Simulation summary

With DFT-r2SCAN, we obtain for In6SnO7(OH)7 [P1] (wavelength: 633, thickness: 10) an a* value of -4, a b* value of -13, a C* value in CIELAB colour space of 13, a flat-surface solar absorptance of 71 %, a daylight transmittance at a film thickness of 10 nm of 98 % and a hyperbolic window width ΔE of 0.03 eV.